{"compound": "Zn4SSe3", "space_group": "P-43m", "system": "neutral Zn interstitial, 32-atom cell, from the pure elements", "method": "DFT (r2SCAN)", "formation energy [eV]": 3.46}
{"compound": "tetragonal Ir6InAl", "space_group": "#123", "system": "palladium at the iridium position (Pd_Ir) (next to 4 In and 8 Ir), 1 out of 24", "method": "DFT (r2SCAN)", "substitution energy [eV]": -0.56}
{"compound": "Ir8Rh2Co", "space_group": "C2/m", "system": "(001) surface, 11.6 Å film", "method": "PET-OMat-S (machine-learned potential)", "surface energy γ [J m⁻²]": 2.77}
{"compound": "(100) orthorhombic AlBiO4 surface", "space_group": "#65", "system": "13.0 Å thick film", "method": "DFT-PBEsol", "vacuum work function [eV]": 7.16}
{"compound": "Mo3S5Te", "system": "neutral Mo vacancy (next to 5 S and 1 Te) in a sheet, 27-atom cell, from the pure elements", "method": "DFT (r2SCAN)", "remark": "doubtful: it includes the strain energy of another functional's geometry", "formation energy [eV]": 6.49}
{"compound": "cubic NbCo7", "space_group": "#225", "system": "neutral antisite cobalt on the niobium sublattice (Co_Nb), 32-atom simulation cell, Nb-rich chemical potentials", "method": "MACE-MPA-0 (machine-learned potential)", "formation energy [eV]": 0.17}
{"compound": "monoclinic WMoS4", "space_group": "#7", "method": "DFT (LDA)", "remark": "doubtful", "effective mass of electrons [m_e]": 0.62}
{"compound": "(11-20) hexagonal Ta3AsP2 surface", "space_group": "#187", "system": "5.0 Å thick film", "method": "HISS", "average DOS within approximately ±0.2 eV of the Fermi level [states/eV per atom]": 0.545}
{"compound": "tetragonal NbW2Mo4", "space_group": "#107", "method": "DFT (r2SCAN)", "a [Å]": 3.172, "lattice constant c [Å]": 22.29, "volumetric mass density [g/cc]": 12.50, "mean nearest-neighbour distance [Å]": 2.731, "closest atom–atom distance [Å]": 2.721}
{"compound": "triclinic BeAg2SnTeS3", "space_group": "#1", "method": "PET-OMat-S (machine-learned potential)", "average volume per atom [A^3/atom]": 23.7}
{"compound": "wurtzite-stannite Cu2HgSiS4", "system": "carbon at the sulfur position (C_S) (site 1 of 3), 1 out of 16", "method": "DFT-PBEsol", "substitution energy [eV]": 3.69}
{"compound": "Zr2TiGeO8", "space_group": "C2/m", "method": "DD-r2SCANH", "calculated widest gap in the density of states around EF [eV]": 3.742, "calculated gap between the highest occupied and lowest unoccupied levels [eV]": 3.742}
{"compound": "trigonal GeBiTe3", "space_group": "#162", "system": "nanosheet, 3L", "method": "rVV10", "conduction band minimum below the vacuum level [eV]": 4.83}
{"compound": "tetragonal FeCoNi3", "space_group": "#107", "method": "TM", "net spin moment [μB/atom]": 1.26}
{"compound": "hexagonal Hf6PdIn2", "space_group": "#189", "system": "neutral indium monovacancy (V_In), 27-atom cell, chemical potentials of the pure elements", "method": "PET-OMat-S (machine-learned potential)", "formation energy [eV]": 2.45}
{"compound": "(100) tetragonal Ta5Mo4 surface", "space_group": "#139", "system": "4.8 Å thick film", "method": "DFT (r2SCAN)", "mean nearest-neighbour distance [Å]": 2.637, "slab thickness d between the centres of the outermost atoms [Å]": 2.982, "closest atom–atom distance [Å]": 2.606}